Calculated properties

Compound & Symmetry & System & Functional & Remark & Result \\
\hline
tetragonal Ba3SiO5 & I4/mcm, #140 & - & r2SCAN meta-GGA & - & lowest optical phonon at the zone centre (negative if imaginary) 43.15 cm⁻¹; mean electronic relative permittivity 3.554; long-wavelength refractive index (mean over directions) 1.885; birefringence (extraordinary less ordinary index) -0.011 \\
cubic Co7Al & Fm-3m, #225 & - & DFT (PBEsol) & - & lowest optical phonon at the zone centre (negative if imaginary) 97.86 cm⁻¹ \\
orthorhombic AuCuSb2 & Amm2, #38 & - & DFT (PBEsol) & - & lowest optical phonon at the zone centre (negative if imaginary) 62.37 cm⁻¹; electron-phonon coupling constant λ 0.341; electrons' mean free path at 300 K 12.79 nm \\
monoclinic ThSe2Cl2 & C2/m, #12 & (001) biaxial strain, ε∥ = +3%, ε⊥ = 0 & HSE06+D3(BJ) & - & lowest optical phonon at the zone centre (negative if imaginary) 28.99 cm⁻¹ \\
cubic IrCoCuAl & F-43m, #216 & - & HSE06 hybrid DFT & - & lowest optical phonon at the zone centre (negative if imaginary) 164.3 cm⁻¹ \\
hexagonal CdWN2 & P6_3/mmc, #194 & - & PET-OMAD-S (machine-learned potential) & - & lowest optical phonon at the zone centre (negative if imaginary) 35.60 cm⁻¹ \\
rhombohedral RaNiBr6 & R-3m, #166 & - & r2SCAN meta-GGA & - & lowest optical phonon at the zone centre (negative if imaginary) -26.55 cm⁻¹ \\
KCuO & I4/mmm & - & SevenNet-l3i5 (machine-learned potential) & - & lowest optical phonon at the zone centre (negative if imaginary) 57.01 cm⁻¹ \\
monoclinic Sb2S5 & C2/c, #15 & - & DFT-LDA & - & lowest optical phonon at the zone centre (negative if imaginary) 36.13 cm⁻¹ \\
orthorhombic InGa3AsBi3 & Amm2, #38 & +0.5% (001) biaxial strain & MACE-MPA-0+D3(BJ) (machine-learned potential) & - & lowest optical phonon at the zone centre (negative if imaginary) 32.57 cm⁻¹ \\
rhombohedral SrVO2 & R-3m, #166 & in the CaVO2 lattice & r2SCAN meta-GGA & - & lowest optical phonon at the zone centre (negative if imaginary) 193.6 cm⁻¹ \\
orthorhombic Co4CuAgAl2 & Cmmm, #65 & - & r2SCAN meta-GGA & - & lowest optical phonon at the zone centre (negative if imaginary) 98.09 cm⁻¹ \\
cubic RhSn2 & Fm-3m, #225 & +1% (001) biaxial strain & HSE06 hybrid DFT & - & lowest optical phonon at the zone centre (negative if imaginary) 135.9 cm⁻¹ \\
tetragonal Hf4IrAu & P4/mmm, #123 & - & r2SCAN meta-GGA & - & lowest optical phonon at the zone centre (negative if imaginary) 63.55 cm⁻¹ \\
rhombohedral ZrSiC2 & R3m, #160 & - & DFT (PBEsol) & - & lowest optical phonon at the zone centre (negative if imaginary) -36.95 cm⁻¹ \\
rhombohedral Sr2NF & R-3m, #166 & - & r2SCAN meta-GGA & - & lowest optical phonon at the zone centre (negative if imaginary) 108.4 cm⁻¹; mean lattice thermal conductivity at 300 K 2.591 W/(m K); lattice thermal conductivity across the c axis at 300 K 3.237 W/(m K); lattice thermal conductivity along the c axis at 300 K 1.299 W/(m K); mean lattice thermal conductivity at 300 K with a single isotope of each element 2.594 W/(m K) \\
Ag2Si & Immm & - & DFT (PBEsol) & - & lowest optical phonon at the zone centre (negative if imaginary) 82.28 cm⁻¹ \\
trigonal Ga6P2AsSb3 & P3m1, #156 & - & PET-OMat-S (machine-learned potential) & - & lowest optical phonon at the zone centre (negative if imaginary) 31.76 cm⁻¹; mean lattice thermal conductivity at 300 K 10.97 W/(m K); lattice thermal conductivity across the c axis at 300 K 12.44 W/(m K); lattice thermal conductivity along the c axis at 300 K 8.024 W/(m K); mean lattice thermal conductivity at 300 K with a single isotope of each element 11.14 W/(m K) \\
rhombohedral CdMn2SnO6 & R3, #146 & - & MACE-MPA-0 (machine-learned potential) & - & lowest optical phonon at the zone centre (negative if imaginary) 111.0 cm⁻¹ \\
rhombohedral C5Sb4 & R3c, #161 & - & rVV10 & - & lowest optical phonon at the zone centre (negative if imaginary) -341.5 cm⁻¹ \\
HfPtZn2 & F-43m & - & MACE-MPA-0 (machine-learned potential) & - & lowest optical phonon at the zone centre (negative if imaginary) 98.45 cm⁻¹ \\
Au2HPS4 & P1 & - & r2SCAN meta-GGA & - & lowest optical phonon at the zone centre (negative if imaginary) 45.21 cm⁻¹; mean electronic relative permittivity 4.827; long-wavelength refractive index (mean over directions) 2.197 \\
rhombohedral Hg3MgSe2Te2 & R3m, #160 & - & r2SCAN meta-GGA & - & lowest optical phonon at the zone centre (negative if imaginary) 16.37 cm⁻¹ \\
AgGaGeSe4 & I-4 & on the lattice of AgGaSiSe4 & r2SCAN meta-GGA & - & lowest optical phonon at the zone centre (negative if imaginary) 48.75 cm⁻¹; mean electronic relative permittivity 7.650; long-wavelength refractive index (mean over directions) 2.766 \\
orthorhombic NaMg3ZnPAs2 & Pmm2, #25 & - & r2SCAN meta-GGA & - & lowest optical phonon at the zone centre (negative if imaginary) -51.50 cm⁻¹; mean electronic relative permittivity 7.747; long-wavelength refractive index (mean over directions) 2.783 \\
Rb3NaAuICl2 & Pm & +2.25% shear strain between [100] and [010] & r2SCAN meta-GGA & - & lowest optical phonon at the zone centre (negative if imaginary) 28.28 cm⁻¹ \\
orthorhombic NiPd5 & Cmmm, #65 & - & DFT (PBEsol) & - & lowest optical phonon at the zone centre (negative if imaginary) 129.6 cm⁻¹ \\
rhombohedral Hg3ZnSeTe3 & R3m, #160 & - & r2SCAN meta-GGA & - & lowest optical phonon at the zone centre (negative if imaginary) 17.73 cm⁻¹ \\
monoclinic RbO3 & P2_1, #4 & - & DFT (PBEsol) & - & lowest optical phonon at the zone centre (negative if imaginary) -95.20 cm⁻¹ \\
tetragonal MgLaCu2Al & I-4m2, #119 & - & r2SCAN meta-GGA & - & lowest optical phonon at the zone centre (negative if imaginary) 103.3 cm⁻¹ \\
cubic NaAuSe & F-43m, #216 & - & DFT (PBEsol) & - & lowest optical phonon at the zone centre (negative if imaginary) -44.88 cm⁻¹ \\
Zr3FeO & Pm-3m & - & PET-OMat-S (machine-learned potential) & not the ground state & lowest optical phonon at the zone centre (negative if imaginary) 136.4 cm⁻¹ \\